r2SCAN+rVV10 predicts that InS (indium(II) sulfide) (R3̄m) has a calculated band gap of 1.15 eV. Measurements on InS (orthorhombic, Pnnm) find a band gap of 2.07 eV (4.2 K). HSE06 + SOC predicts that holes in BaBiO(AsO₄) (P1̄) has a Seebeck coefficient at 300 K (doping 1e+18 per cm³) of 604 μV/K, a Seebeck coefficient at 300 K (doping 1e+19 per cm³) of 407 μV/K, a Seebeck coefficient at 300 K (doping 1e+20 per cm³) of 216 μV/K and a Seebeck coefficient at 300 K (doping 1e+21 per cm³) of 73 μV/K.